Computed values

r²SCAN+rVV10 run on As₄S₄(110) surface (C2/c) finished: ionization energy = 5.75 eV
r²SCAN run on Ga₃O₅Rb(100) surface (Pbcm) finished: ionization energy = 5.58 eV
r²SCAN+rVV10 run on ordered Mg₀.₅Cd₀.₅Te(110) surface (I4̄2d) finished: ionization energy = 5.85 eV
GGA-PBEsol run on Ag₂AlCd₂O₁₂V₃(010) surface (Cc) finished: ionization energy = 6.54 eV
r²SCAN+rVV10 run on Se₉V₂(010) surface (C2/c) finished: ionization energy = 5.18 eV
r²SCAN+rVV10 run on MgMoO₆Te(001) surface (P2₁2₁2) finished: ionization energy = 8.19 eV
r²SCAN+rVV10 run on ScSiSe3 (R-3), (0001) surface finished: ionization energy = 6.46 eV
r²SCAN+rVV10 run on AsMgTl(0001) surface (R3̄m) finished: ionization energy = 3.50 eV
r²SCAN run on Cl₅RhSn(102̄) surface (P2₁/c) finished: ionization energy = 7.15 eV
r²SCAN run on O₁₀Sm₂Th₂U(011̄5) surface (R3̄m) (remark: 4f levels left out) finished: ionization energy = 6.10 eV
r²SCAN run on Be₂MgN₂(0001) surface (P6₃/mmc) finished: ionization energy = 4.70 eV
r²SCAN+rVV10 run on rock-salt BrLi(100) surface (Fm3̄m) finished: ionization energy = 6.91 eV
r²SCAN+U run on CuCoO2 (P63/mmc), (10-10) surface, no spin finished: ionization energy = 5.42 eV
GGA-PBEsol run on N₃TaTi(102) surface (Cmcm) finished: ionization energy = 5.01 eV
r²SCAN run on O₅Sc₂Ti(110) surface (Cmc2₁) finished: ionization energy = 6.41 eV
r²SCAN+rVV10 run on AcCl₃(101̄0) surface (P6₃/m) finished: ionization energy = 7.97 eV